{"compound": "Na2Ni(SeO3)2", "space_group": "P-3", "method": "r2SCAN+U", "ab-plane effective electron mass [m0]": 4.0, "conduction-band effective mass along c [m0]": 23}
{"compound": "GeSi", "space_group": "P-6m2", "method": "r2SCAN meta-GGA", "ab-plane effective electron mass [m0]": 0.34, "conduction-band effective mass along c [m0]": 0.49}
{"compound": "La9In5S21", "space_group": "R3", "method": "r2SCAN meta-GGA", "ab-plane effective electron mass [m0]": 12, "conduction-band effective mass along c [m0]": 1.1}
{"compound": "C15H14Br2O4", "space_group": "P-1", "method": "r2SCAN+rVV10", "electron effective mass along [010] [m0]": 6.0}
{"compound": "C8H12Ag2N4O6S", "space_group": "C2/c", "method": "r2SCAN+rVV10", "m_e* along a [m0]": 0.93, "electron effective mass along [010] [m0]": 1.8}
{"compound": "CsCu5Se3", "space_group": "Pmma", "method": "r2SCAN meta-GGA", "conduction-band effective mass along c [m0]": 0.29, "m_e* along a [m0]": 0.37, "electron effective mass along [010] [m0]": 0.83}
{"compound": "ordered BI2Br", "space_group": "Pm", "method": "r2SCAN+rVV10", "conduction-band effective mass 6° off the bc-plane normal [m0]": 1.7, "effective electron mass at 6° to the c direction [m0]": 1.9, "electron effective mass along [010] [m0]": 12}
{"compound": "CsSr2OsO5", "space_group": "Immm", "method": "r2SCAN meta-GGA", "m_e* along a [m0]": 0.83, "conduction-band effective mass along c [m0]": 7.3, "electron effective mass along [010] [m0]": 14}
{"compound": "Rb2LiNbSe4", "space_group": "Fddd", "method": "r2SCAN+rVV10", "m_e* along a [m0]": 0.85, "electron effective mass along [010] [m0]": 1.8, "conduction-band effective mass along c [m0]": 4.1}
{"compound": "BaCaSe2", "space_group": "R3m", "method": "r2SCAN+rVV10", "ab-plane effective electron mass [m0]": 0.56, "conduction-band effective mass along c [m0]": 0.68}
{"compound": "ordered Ba2Ge0.5Si0.5S4", "space_group": "Pmc21", "method": "r2SCAN+rVV10", "m_e* along a [m0]": 0.36, "electron effective mass along [010] [m0]": 1.2, "conduction-band effective mass along c [m0]": 4.7}
{"compound": "NaAgCdCl4", "space_group": "Imma", "method": "r2SCAN+rVV10", "m_e* along a [m0]": 0.35, "conduction-band effective mass along c [m0]": 0.36, "electron effective mass along [010] [m0]": 0.39}